AgCu3Al2 (P3m1)
functional: DFT-r2SCAN
cell volume per atom: 13.7 Å³/atom

SrIrIn2 (Cmcm)
functional: MACE-MPA-0 (machine-learned potential)
cell volume per atom: 24.9 Å³/atom